crystal	symmetry	case	theory	substitution energy [eV]
monoclinic Al<sub>2</sub>C<sub>3</sub>Zr<sub>5</sub>	C2/m	substitutional P impurity at the C site (P<sub>C</sub>) (site 2 of 2), substituted fraction x = 1/9	GGA-PBEsol	-0.10